Calculated properties

alpha-ThCl₄, temp. 600 K / r2SCAN+rVV10 / phonon frequency below which 50% of the heat is carried for a grain size of 100 nm: 32 cm^-1 / phonon frequency below which 90% of the heat is carried for a grain size of 100 nm: 97 cm^-1